- low-density non-crystalline InGaZnO$_4$ (mass density 4.75 g/cm³), H atom (of a hydroxyl; nearest O at 0.975 and 2.32 Å; its O has Zn at 2.08 Å (which has 4 O), In at 2.20 Å (5 O), In at 2.21 Å (6 O)) at interstitial H (charge -1; as a hydroxyl; nearest metals In at 2.5 Å, Zn at 2.5 Å, In at 2.8 Å, Ga at 2.9 Å and In at 3.0 Å): LAK on r2SCAN geometries (remark: such values missed their lab check, which had only other elements; a learned potential made the glass; metals trap two of the electrons, and in HSE06 such forms are almost never as stable as charge +1) quadrupole coupling C_Q of ²H 0.270 MHz, field-gradient asymmetry η 0.04